formula	space group	functional	density of states at the Fermi level [per eV per atom]
Ti$_3$MnRu$_4$	P4/mmm	r²SCAN	0.45
BaMg$_6$Zn$_2$	P4/mmm	r²SCAN	0.49
Mn2Pd3Pt7	Fmmm	r²SCAN	1.06
Hf9InAl2	P4/mmm	r²SCAN	0.78